Calculated properties

[DD-RSH-CAM + a hydrogenic model with r2SCAN's band mass] α-As₂Te₃ in C2/m, P_Te defect, Wyckoff position 4i, 3-fold coordinated by As, average bond length 2.80 Å (remark: spin-orbit coupling matters here, and is left out; not converged with the cell's size; this method missed its lab check): ε(−/0) − Ev = 0.00 eV, Ec − ε(−/0) = 0.61 eV
[rev-vdW-DF2 on r2SCAN+rVV10 geometries] a-C:H (36 at.% H, C₉₆H₅₄), one NH3 molecule, passing through the 21-membered carbon ring at one cell's bottleneck, centered 1.25 Å from the nearest atom of the glass before gas insertion, closest approach H to H 1.65 Å (remark: not checked against measurements; the glass is a bond-switching model; for the intact gas, which may also react with the glass): ETS − E_gas for permeation (TS: highest point of the easiest path through the glass, gas: free-gas reference state) = 1.42 eV, migration barrier from the lowest-energy site to the highest saddle point on the most favorable path through the glass = 1.97 eV
[rev-vdW-DF2] CCHC(C)CHCHCC* dissociation into CCHCCHCHCC* and C* on Ru(0001): dTS(C–C) of the breaking bond = 2.12 Å, modulus of the imaginary harmonic frequency of the transition structure on a rigid slab = 222 cm⁻¹, net adsorbate charge at the transition state from Bader analysis = -1.77 e, E_ZPE(TS) − E_ZPE(IS) = -0.07 eV
[ωB97M-V//PBE0-D3(BJ)] gas-phase reaction GeMe3(O2CH) → GeMe3 + O2CH (remark: not checked against measurements): bond dissociation energy at 298 K (as an enthalpy) = 445.8 kJ mol⁻¹, G(products) − G(reactants) at 298 K and 1 bar = 394 kJ mol⁻¹, G(products) − G(reactants) at 500 K and 1 bar = 357 kJ mol⁻¹, G(products) − G(reactants) at 700 K and 1 bar = 321 kJ mol⁻¹
[r²SCAN] Al/Nb co-substituted HfO₂ (monoclinic, P21/c) with cation fractions of 12.5% and 12.5%, respectively, zero stress, one Hf₂₄Al₄Nb₄O₆₄ special quasirandom structure (SQS): orientationally averaged static dielectric constant, clamped cell = 19.8, smallest principal value of εr^S (static) = 16.5, intermediate principal low-frequency dielectric constant at constant strain, ionic plus electronic = 20.5, largest principal static dielectric constant at fixed strain = 22.3
[ωB97M-V/C-PCM//B3LYP-D4] oxidation of the Ge–Te bond in the GeTe cluster model GeH₂(OH)-TeGeH₃ by H₂O₂ in aqueous solution, microsolvated by 3 additional H2O, c(etchant) = 1 mol/L, oxidation in multiple steps (remark: this method missed its lab check): Gibbs energy of the fourth intermediate relative to the separated reactants (with the bond whole after the oxidant has split, 25 °C) = -122.0 kJ/mol, Gibbs energy of the fifth transition state relative to the separated reactants (Ge-O forms, Ge-Te breaks and Te-O breaks, 25 °C) = -96.5 kJ/mol, G(product complex) − G(separated reactants) at 25 °C = -205.8 kJ mol⁻¹
[LDA] zinc- and hafnium-codoped wurtzite GaN, with 4.17% and 4.17% of cation sites occupied, respectively, zero stress, one Ga₄₄Zn₂Hf₂N₄₈ special quasirandom structure (SQS) (remark: not checked against measurements): squared thickness-mode coupling factor k_t² = 2.1 %
[ωB97M-V/SMD//B3LYP-D4] third transition state in the aqueous oxidation of the Ge-Si bond of Ge(SiH3)(OH)2-SiH3 (a cluster model of SiGe) by H2O2, 3 further explicit waters, etchant at 1 mol/L, multistep oxidation; at this point: Ge-O forms, O-O breaks and 2 H transfers: IAO partial charge of the central Ge = 0.45 e, net atomic charge of the leaving Si from IAO population analysis = 1.02 e, Wiberg bond order of the Ge–O bond being formed = 0.14
[RPBE on rescaled r2SCAN geometries] Ta in Im-3m, free-standing [111] NW (diameter 0.75 nm), periodic cell containing 7 atoms (remark: not checked against measurements): E − E_bulk per atom at 0 K = 1.479 eV per atom, effective surface energy γ_eff at 0 K (excess energy per nominal area) = 2.41 J m⁻²
[TASK on r2SCAN geometries] GaAs in P6₃mc, IDB* inversion domain boundary on (10-10), image separation of 31 Å (remark: not checked against measurements; a shift away from the gap comes only from the repetition): calculated decrease in band gap = -0.004 eV, VBM shift relative to the perfect crystal = -0.010 eV, conduction band minimum relative to that of the pristine bulk = -0.005 eV
[HSE] NiCaGe in P4/nmm, geometry optimized at the r²SCAN level: areal ballistic conductance for transport normal to the (001) plane = 0.354 ×10¹⁵ S/m², areal ballistic conductance for transport normal to the (100) plane = 0.733 ×10¹⁵ S/m², areal ballistic conductance for transport normal to the (110) plane = 0.739 ×10¹⁵ S/m², areal ballistic conductance for transport normal to the (101) plane = 0.660 ×10¹⁵ S/m², areal ballistic conductance for transport normal to the (111) plane = 0.692 ×10¹⁵ S/m²
[r2SCAN + T-matrix and Boltzmann transport] α-Al2O3 in R-3c, C on O's site, charge +4, C relaxed off the site, like an interstitial beside a vacancy, no free-carrier scattering, averaged over directions (remark: this method missed its lab check on dopants that give free carriers; the defect's scattering is probably a little low): critical defect concentration for a 10% drop in κL at 300 K = 1.6e+19 cm^-3, critical defect concentration for a 50% drop in κL at 300 K = 2.4e+20 cm^-3